Simulation summary

Formula; Space group; Method; Remark; Result
GeBrF; Pnma, orthorhombic; HSE06; -; "calculated minimum direct band gap 4.36 eV; calculated E_g (with SOC) 4.16 eV"
Si2Se; Pmmn, orthorhombic; HSE06; -; "calculated minimum direct band gap 0.24 eV; calculated E_g (with SOC) 0.23 eV"
TlCaF3; R3m, rhombohedral; HSE06; -; calculated minimum direct band gap 5.77 eV
Sc2OSe2; C2/m, monoclinic; HSE06; -; "calculated minimum direct band gap 2.48 eV; calculated E_g (with SOC) 1.90 eV; ρ_calc 4.32 g/cm^3; energy relative to competing phases 43 meV/atom"
magnesium zirconate; R3c, rhombohedral; HSE06; -; calculated minimum direct band gap 6.47 eV
AlAsO4; P3121; HSE06; -; "calculated minimum direct band gap 6.40 eV; calculated E_g (with SOC) 6.32 eV"
Er2CO; C2/c, monoclinic; HSE06; 4f levels left out; calculated minimum direct band gap 0.10 eV
calcium oxalate; Pmna, orthorhombic; HSE06; -; calculated minimum direct band gap 4.99 eV
Ca4Fe9O17; C2; HSE06; -; "calculated minimum direct band gap 0.83 eV; ρ_calc 4.42 g/cm^3; energy relative to competing phases 9 meV/atom"
Sr2InRuO6; C2/m, monoclinic; HSE06; -; calculated minimum direct band gap 2.66 eV
In4Se3S2; C2/m, monoclinic; HSE06; -; "calculated minimum direct band gap 1.90 eV; calculated E_g (with SOC) 1.62 eV"
Ba3Sc4O9; R-3, rhombohedral; r²SCAN; -; calculated minimum direct band gap 4.23 eV
KLaP2S6; P21/c; HSE06; -; calculated minimum direct band gap 3.98 eV
Ag2ZnSiO4; Pc, monoclinic; HSE06; -; "calculated minimum direct band gap 2.33 eV; calculated E_g (with SOC) 2.18 eV"
ordered Mg0.5Cd0.25Zn0.25S; I-42m, tetragonal; HSE06; -; "calculated minimum direct band gap 3.44 eV; calculated E_g (with SOC) 3.41 eV; ρ_calc 3.25 g/cm^3; energy relative to competing phases 16 meV/atom"
ordered HgTe0.25S0.75; Pmn21, orthorhombic; HSE06; -; "calculated minimum direct band gap 0.24 eV; calculated E_g (with SOC) 0.16 eV"